Calculated properties

Formula	Symmetry	System	Functional	m<sub>e</sub>* [m₀]
BaSrNI	R3m	-	PBEsol	0.53
Ge<sub>5</sub>Si<sub>11</sub>	Pm	(001) plane strained biaxially by +1%, remaining dimensions unchanged	GLLB-SC	0.28
BiCl3	-	sheet	PBE	0.80
B1 rubidium hydride	-	-	r²SCAN	0.49